[G0W0 from r2SCAN] ZnIn2NF5 (space group Pmn21): onset energy of fast impact ionization for holes (G0W0) = 12.3 eV, G_0W_0 lifetime τe at E − E_CBM = 15 eV = 2.33 fs, calculated G0W0 band gap used for the impact ionization rates = 2.44 eV
[G0W0 from r2SCAN] AlTa8IO25 (space group I-4): onset energy of fast impact ionization for holes (G0W0) = 8.0 eV, G_0W_0 lifetime τe at E − E_CBM = 15 eV = 2.05 fs, calculated G0W0 band gap used for the impact ionization rates = 2.40 eV